First-principles data

## BH₃ on clean NiAl(110), coverage 1.08 per nm², intact
RPBE results
remark: the same calculation in r2SCAN+rVV10 missed its lab check; counts from the monomer, though the vapour can be largely dimers
adsorption energy (negative if bound): -1.24 eV